the gas-phase reaction Ni(dmap)2 → Ni(dmap) + dmap, dmap: 1-dimethylamino-2-propoxo by PBE0-D3(BJ) (remark: a ground state's spin is unsure) -> d(Ni-O) to the leaving ligand in the reactant 1.834 Å, d(Ni-N) to the leaving ligand in the reactant 1.952 Å, total Wiberg-Mayer bond order to the dissociating ligand 0.80, atoms-in-molecules (AIM) charge on the leaving ligand in the reactant -0.50 e, vertical electronic dissociation energy (unrelaxed fragments) 480 kJ/mol